{"compound": "NaCl (001) with an Al3Sc (111) overlayer", "method": "r²SCAN+rVV10", "separation between the metal and substrate slabs [Å]": 2.92}
{"compound": "diamond-structured C (001) with a Ni (001) overlayer", "method": "r²SCAN+rVV10", "separation between the metal and substrate slabs [Å]": 1.68}
{"compound": "rock salt-structured TaN (110) with a Pb (001) overlayer", "method": "r²SCAN+rVV10", "separation between the metal and substrate slabs [Å]": 2.41}
{"compound": "Ni(001) on CaCO3(10−14) (calcite structure)", "method": "r²SCAN+rVV10", "separation between the metal and substrate slabs [Å]": 2.05}
{"compound": "Be(0001) on Al2O3(0001) (corundum structure)", "method": "r²SCAN+rVV10", "separation between the metal and substrate slabs [Å]": 2.05}
{"compound": "YSi (111) with a Co (0001) overlayer", "method": "r²SCAN+rVV10", "separation between the metal and substrate slabs [Å]": 1.91}
{"compound": "La2SiO5 (−101) with a V (110) overlayer", "method": "r²SCAN+rVV10", "separation between the metal and substrate slabs [Å]": 1.49}
{"compound": "Mo2C (101) with a Re (0001) overlayer", "method": "r²SCAN+rVV10", "separation between the metal and substrate slabs [Å]": 1.94}
{"compound": "B2O3 (01−11) with a Zr (0001) overlayer", "method": "r²SCAN+rVV10", "separation between the metal and substrate slabs [Å]": 1.75}
{"compound": "Mo(110) on Si2N2O(010) (sinoite structure)", "method": "r²SCAN+rVV10", "separation between the metal and substrate slabs [Å]": 1.80}